DFT results

diamond cubic Si, Ge_Si-C_i pair, charge -1, spin 1/2, about Cs symmetry, nucleus: Si with 1 C at 1.76 Å and 2 Si at 2.28 Å, with the most spin
functional: HSE06 hybrid DFT
remark: the isotropic part lacks core polarization
smallest-magnitude principal value of the ²⁹Si hyperfine tensor: -82.4 MHz
²⁹Si hyperfine parameter A2 (principal values ordered by magnitude): -82.8 MHz
²⁹Si principal hyperfine coupling constant of largest magnitude: -210 MHz

one additional Sn atom in an amorphous SiOₓ network with x = 1.5, q = +1, EF = Eg/2 above the VBM, average of the lowest-energy sites of all cells
functional: PBEsol on r2SCAN geometries
remark: not checked against measurements; the glass is a bond-switching model
E_sol (ref. bulk Sn): 2.80 eV
insertion energy relative to an isolated Sn atom: -0.77 eV

Zr2Al4C5 (R-3m), r2SCAN structure
functional: HSE06 + Boltzmann transport with a constant relaxation time
remark: the same calculation in r2SCAN missed its lab check on Hall coefficients for a constant mean free path; so anisotropic that a polycrystal's value can lie far from the mean
ordinary Hall coefficient R0 at 295 K in a weak field parallel to a (negative for electron-like carriers): 7.14 ×10⁻¹⁰ m³/C
initial slope dρ_H/dB of the ordinary Hall resistivity at 295 K for B ∥ c (negative if electron-like): -14.4 ×10⁻¹⁰ m³/C
low-field ordinary Hall constant at 295 K, averaged over field directions (positive if hole-like): -0.048 ×10⁻¹⁰ m³/C

gas-phase reaction SiEtCl3 → SiHCl3 + C2H4
functional: transition-state theory on ωB97M-V//PBE0-D3(BJ)
remark: not checked against measurements
decadic logarithm of k∞ in s⁻¹ at a temperature of 200 °C: -26.4
decadic logarithm of k∞ in s⁻¹ at a temperature of 300 °C: -19.6
decadic logarithm of k∞ in s⁻¹ at a temperature of 400 °C: -14.8